We ran r²SCAN on the NiAl$_2$(001) surface in #71 (film thickness 8.0 Å) (remark: doubtful: it includes the strain energy of another functional's geometry) and found that its E$_{surf}$ is 1.77 J m⁻².

We ran SevenNet-l3i5 (machine-learned potential) on the AgFeAs(001) surface in #129 (film thickness 12.2 Å) and found that its E$_{surf}$ is 0.36 J m⁻².

When the RbNaHI(110) surface in #99 (film thickness 9.2 Å) is calculated with PBE+D3(BJ) (remark: doubtful: it includes the strain energy of another functional's geometry), the E$_{surf}$ is 0.17 J m⁻².

We ran SevenNet-0 (machine-learned potential) on the YNi$_2$Si$_2$(100) surface in #139 (film thickness 7.9 Å) and found that its E$_{surf}$ is 1.35 J m⁻².

We ran PBE on the Ni$_3$S$_2$(0001) surface in #155 (film thickness 4.8 Å) and found that its E$_{surf}$ is 1.22 J m⁻².

We ran PBEsol on the (100) surface of HfVO4 in P21 (4.8 Å film) and found that its E$_{surf}$ is 1.20 J m⁻².

We ran PBE on the (10$\bar{1}$0) surface plane of palladosilicide (Pd$_2$Si) (film thickness 22.4 Å) (remark: doubtful: it includes the strain energy of another functional's geometry) and found that its E$_{surf}$ is 1.43 J m⁻².

When the (100) surface of In2GaAs3 in I-4m2 (8.4 Å film) is calculated with SCAN (remark: doubtful: it includes the strain energy of another functional's geometry), the E$_{surf}$ is 0.59 J m⁻².

We ran PBEsol on the TaTe$_4$(110) surface in #124 (film thickness 9.2 Å) and found that its E$_{surf}$ is 0.23 J m⁻².

When the GaBSb$_2$(11$\bar{2}$0) surface in #160 (film thickness 6.0 Å) is calculated with PET-OMat-S (machine-learned potential), the E$_{surf}$ is 0.37 J m⁻².

Measurements on MgO (Fm-3m) find a surface energy of 1.2 J/m² (experimental). We ran r²SCAN on the MgO(110) surface in #225 (film thickness 14.9 Å) (remark: doubtful: it includes the strain energy of another functional's geometry) and found that its E$_{surf}$ is 2.50 J m⁻².

When the L12 AgPt$_3$(111) surface (film thickness 6.8 Å) is calculated with PBEsol, the E$_{surf}$ is 1.63 J m⁻².

When Al2O3 (phase not stated) is measured, the mean surface energy is 0.905 J/m² (face). When the Rh2O3(II)-type Al$_2$O$_3$(100) surface (film thickness 3.5 Å) is calculated with LDA (remark: doubtful: it includes the strain energy of another functional's geometry), the E$_{surf}$ is 1.82 J m⁻².

When the LaTeF(100) surface in #129 (film thickness 4.3 Å) is calculated with PBEsol, the E$_{surf}$ is 0.44 J m⁻².

We ran PET-OMat-S (machine-learned potential) on the (100) surface of Co3Al8 in C2/m (8.0 Å film) and found that its E$_{surf}$ is 0.91 J m⁻².

We ran EAM (force field) on the Ti$_2$CuAl$_3$(010) surface in #8 (film thickness 7.7 Å) and found that its E$_{surf}$ is 1.19 J m⁻².

When the Y$_3$Ru(100) surface in #62 (film thickness 10.8 Å) is calculated with PBEsol, the E$_{surf}$ is 1.17 J m⁻².

We ran PBE+D4 on the Sr$_4$As$_2$O(100) surface in #139 (film thickness 12.2 Å) (remark: doubtful: it includes the strain energy of another functional's geometry) and found that its E$_{surf}$ is 0.82 J m⁻².

We ran PET-OMat-S (machine-learned potential) on the B27-TiB(001) surface (film thickness 9.1 Å) and found that its E$_{surf}$ is 2.95 J m⁻².

We ran PW91 on the Zn$_2$SeTe(11$\bar{2}$0) surface in #160 (film thickness 6.3 Å) (remark: doubtful: it includes the strain energy of another functional's geometry) and found that its E$_{surf}$ is 0.27 J m⁻².

We ran PBEsol+D3 on the (110) surface of Cu4OSe in P-43m (9.9 Å film) (remark: doubtful: it includes the strain energy of another functional's geometry) and found that its E$_{surf}$ is 0.36 J m⁻².

We ran r²SCAN on the WCr$_2$Si$_6$(001) surface in #21 (film thickness 6.4 Å) (remark: doubtful: it includes the strain energy of another functional's geometry) and found that its E$_{surf}$ is 2.00 J m⁻².

When the hcp Re(11$\bar{2}$0) surface (film thickness 9.7 Å) is calculated with PBEsol (remark: doubtful: it includes the strain energy of another functional's geometry), the E$_{surf}$ is 3.47 J m⁻².

We ran PBEsol on the L12 NiAu$_3$(111) surface (film thickness 9.1 Å) and found that its E$_{surf}$ is 1.17 J m⁻².